DFT results

| Crystal | System | Theory | Remark | log10 of the uptake rate ratio of Cu(111) to AlN at 150 °C | log10 of the uptake rate ratio of Cu(111) to AlN at 250 °C | log10 of the uptake rate ratio of Cu(111) to AlN at 350 °C |
|---|---|---|---|---|---|---|
| Cu(111) (bare) vs. AlN(0001) (top Al atoms: 75% NH2, 25% NH3) | initial uptake of HfCl4 after the inhibitor acetic acid (100 Pa; a full layer wherever it stays), precursor pressure of 10 Pa | transition-state theory on r2SCAN+rVV10 (no better than guessing on published processes) | this method missed its lab check on sticking probabilities; first steps on ideal surfaces, not a film's selectivity; this approach missed its lab check on selectivity; uptake on Cu(111) is rough | 0.0 | 0.0 | 0.2 |